Simulation summary

Cs2 H2 Tl1 [R-3m] by HSE06 with spin-orbit coupling -> HSE06+SOC band gap 0.89 eV, HSE06 topological band gap 0.89 eV
Pb1 Sr2 [Pnma] by HSE06 with spin-orbit coupling -> HSE06+SOC band gap 0.10 eV, signed inversion gap at the HSE06 level (positive if normal, negative if inverted) 0.10 eV, HSE06 topological band gap 0.00 eV
CaY2SnC [P4/mmm] by HSE06 with spin-orbit coupling -> HSE06+SOC band gap 0.00 eV, HSE06 topological band gap 0.00 eV
Na1 Pb1 [R-3m] by HSE06 with spin-orbit coupling -> HSE06+SOC band gap 0.00 eV, HSE06 topological band gap 0.00 eV
Li2Sc2Sb2O [I4/mmm] by HSE06 with spin-orbit coupling -> HSE06+SOC band gap 0.00 eV, signed inversion gap at the HSE06 level (positive if normal, negative if inverted) -0.25 eV, HSE06 topological band gap 0.00 eV
laitakarite (Bi4Se3) [R-3m] by HSE06 with spin-orbit coupling -> HSE06+SOC band gap 0.00 eV, HSE06 topological band gap 0.00 eV
α-CsPbI3 [Pm-3m] by HSE06 with spin-orbit coupling -> HSE06+SOC band gap 0.41 eV, signed inversion gap at the HSE06 level (positive if normal, negative if inverted) 0.41 eV, HSE06 topological band gap 0.00 eV
O3 Po1 Ra1 [Imma] by HSE06 with spin-orbit coupling -> HSE06+SOC band gap 0.99 eV, signed inversion gap at the HSE06 level (positive if normal, negative if inverted) -2.07 eV, HSE06 topological band gap 0.99 eV